Computed values

crystal	space group	system	theory	remark	result
tetragonal Ba₂RuNbO₆	P4/mmm	+2% uniaxial strain along [110]	CHGNet 0.3.0 (machine-learned potential)	-	energy relative to the unstrained cell 2.150 meV/atom; uniaxial stress, positive in tension 2.330 GPa
trigonal BaMg₂Bi₂	P3̄m1	+3% biaxial strain in the (0001) plane, other dimensions held	PBE0	-	calculated smallest direct gap 1.376 eV
L10 CuNi	P4/mmm	-	PBEsol	without LO-TO splitting	highest zone-center phonon frequency 289 cm-1
rhombohedral MgCdSn₂O₆	R3	-	SevenNet-l3i5+D3(BJ) (machine-learned potential)	without LO-TO splitting	highest zone-center phonon frequency 615 cm-1
Ge5C3	Cm	+3% biaxial strain in the (001) plane	PBEsol	-	density of states within about 0.2 eV of the Fermi level 0.114 states/eV per atom; mean in-plane stress, positive in tension 6.006 GPa
tetragonal Hf₂CdP₂	P4mm	at 10 GPa	PBEsol	-	density of states within about 0.2 eV of the Fermi level 0.513 states/eV per atom
orthorhombic TaCoAs	Pnma	-	PBE	-	net magnetic moment 0.0 μB/atom
trigonal Mo₃ReS₄Se₄	P3m1	-2.25% biaxial strain in the (0001) plane	r2SCAN+rVV10	-	net magnetic moment 0.1 μB/atom